When a Zn atom (neighbours O at 1.94, 1.96 and 2.01 Å; H at 1.62 Å; nearest metal Zn at 2.99 Å; 1.62 Å from the defect) at interstitial H (charge -1; as H on metal; nearest metals Zn at 1.6 Å, Zn at 1.8 Å, Ga at 2.6 Å, Zn at 2.7 Å and In at 3.2 Å) in amorphous InGaZnO4 is calculated with DFT-r2SCAN (remark: such values missed their lab check; a learned potential made the glass; usually not the lowest form at this charge), the C_Q (e²qQ/h) of ⁶⁷Zn is 19.4 MHz and the electric field gradient asymmetry parameter is 0.51.